Calculated properties

With r²SCAN, we obtain for Sr3UZr2N6 in C2/m (at 300 K) (remark: metallic, and in good metals electrons carry most of the heat; the lattice part leaves out scattering by electrons, so may be too high) a κ_L along a in a single 100 nm grain of 5.0 W/mK, a b-axis lattice thermal conductivity of a single 100 nm grain of 4.8 W/mK and an intragrain lattice thermal conductivity along c for a grain size of 100 nm of 4.6 W/mK. Calculations on tetragonal Ba1 O5 Pd1 Y2 in P4/mbm (at 300 K) with r²SCAN yield a κ_L along a in a single 100 nm grain of 2.5 W/mK, a b-axis lattice thermal conductivity of a single 100 nm grain of 2.5 W/mK and an intragrain lattice thermal conductivity along c for a grain size of 100 nm of 3.2 W/mK. Calculations on CoMn5O12 in C2/m (at 600 K) with r²SCAN+U+rVV10 yield a κ_L along a in a single 100 nm grain of 45 W/mK, a b-axis lattice thermal conductivity of a single 100 nm grain of 42 W/mK and an intragrain lattice thermal conductivity along c for a grain size of 100 nm of 2.8 W/mK. Calculations on Sr5Si2N6 in C2/c (at 300 K) with r²SCAN yield a κ_L along a in a single 100 nm grain of 1.6 W/mK, a b-axis lattice thermal conductivity of a single 100 nm grain of 1.3 W/mK and an intragrain lattice thermal conductivity along c for a grain size of 100 nm of 1.3 W/mK.